First-principles data

We ran r2SCAN with a full core hole on an O atom (neighbours In at 2.11 Å (which has 6 O), In at 2.16 Å (6 O), In at 2.17 Å (6 O), In at 2.21 Å (6 O)) in low-density non-crystalline InGaZnO4 (mass density 5.53 g/cm³) (pristine, quenched model 6, 1 eV broadening, energies calibrated against the measured ZnO peak) (remark: such values missed their lab check; a learned potential made the glass) and found that its O K-edge absorption onset at a cross section of 0.25 Mb is 532.08 eV, its center of gravity of the O K-edge absorption from 528 to 548 eV is 538.28 eV, its O K-edge XAS peak position (1st of 2 peaks) is 533.6 eV and its O K-edge absorption peak energy (2nd of 2 peaks) is 538.6 eV.